Simulation summary

one Cs atom on unsupported 1H-MoS2 monolayer with three S columns removed around a single ring, at its final position after adsorption
functional: r2SCAN+rVV10
remark: this method missed its lab check
out-of-plane distance from the centre plane of the sheet: 3.73 Å

one Sr atom on free-standing monolayer 1H-MoS2 with Re in place of one Mo, at the transition state for passing through
functional: r2SCAN+rVV10
out-of-plane distance from the centre plane of the sheet: 0.00 Å
Sr Bader charge: 1.16 e
site-projected moment of Sr (Hirshfeld scheme): 0.04 Bohr magnetons
total spin moment M_tot: 1 Bohr magnetons
minimum Sr–Re distance: 2.54 Å
minimum Sr–S distance: 2.59 Å

one Al atom on defect-free freestanding single-layer 1T-ZrS2, at its energetically most favourable site
functional: r2SCAN+rVV10
out-of-plane distance from the centre plane of the sheet: 3.23 Å
Al Bader charge: 1.05 e
minimum Al–S distance: 2.56 Å
minimum Al–Zr distance: 3.38 Å

one N atom on free-standing graphene with a divacancy whose 4 rim atoms each carry one H, transition-state structure for through-plane transport
functional: r2SCAN+rVV10
out-of-plane distance from the sheet's midplane: 1.05 Å
Bader charge q on the N atom: -0.72 e
local magnetic moment of N (PAW sphere): 0.07 Bohr magnetons
minimum N(guest)–H(sheet) distance: 1.26 Å
minimum N(guest)–C(sheet) distance: 1.44 Å
maximal single-atom displacement in the host sheet: 0.48 Å